Calculations on CaY2AlO (space group P4/mmm) with LDA yield a volume of 20.2 Å³/atom.
With PET-OMat-S (machine-learned potential), we obtain for WCr3 (space group Fm-3m) a volume of 12.8 Å³/atom.
Calculations on In2Al3P3Sb2 (space group R3m) with PET-OMAD-S (machine-learned potential) yield a volume of 25.6 Å³/atom.
Calculations on Li2RaSnSe4 (space group I-42m) with MS-PBEl yield a volume of 28.9 Å³/atom.